Computed values

| compound | system | theory | remark | energy of the initial state relative to the neutral dangling bond alone, H2 in the gas and an electron at the conduction edge of GaAs [eV] | energy of the final state relative to the neutral dangling bond alone, H2 in the gas and an electron at the conduction edge of GaAs [eV] |
|---|---|---|---|---|---|
| As dangling bond backed by two Ga and one As, near the Al2O3/As-terminated GaAs(001) interface | 1.2 Å into the GaAs from interface 1, the upper As-terminated (001) face of GaAs against Al2O3, total charge -1, reaction: As-H + H in a bond of the channel → bare As + H2 | HISS | one path at one site in one model; the bonds that change differ from those named; not checked against measurements | -1.58 | -1.37 |